crystal  symmetry  theory  volume [A^3/atom]
half-Heusler ScNiSb  #216  PET-OMAD-S+D3(BJ) (machine-learned potential)  18